- the reactant complex of the gas-phase oxidative addition Rh(MeCp) + HBr → RhH(MeCp)Br, triplet: ωB97X-D3(BJ) Br–H separation for the bond that undergoes scission in the reaction 1.43 angstrom, Br-H Mayer bond order (bond broken by the reaction) 0.94, Rh-Br internuclear distance for the bond formed in going from reactants to products 2.51 angstrom, bond order (Mayer) of the Rh–Br bond formed on going from reactants to products 0.43, Rh-H internuclear distance for the bond formed in going from reactants to products 3.24 angstrom, bond order (Mayer) of the Rh–H bond formed on going from reactants to products 0.00
- gas-phase reaction Rh(C₂H₄)(acac) + HBr → RhH(C₂H₄)(acac)Br, acac: acetylacetonate: ωB97X-D3(BJ) Br–H distance in the product (broken bond) 2.79 angstrom, MBO(Br···H) for the cleaved bond in the product 0.02, length of the newly formed Rh–Br bond in the product 2.41 angstrom, product Mayer bond order for the newly created Rh–Br bond 0.92, length of the newly formed Rh–H bond in the product 1.48 angstrom, product Mayer bond order for the newly created Rh–H bond 0.93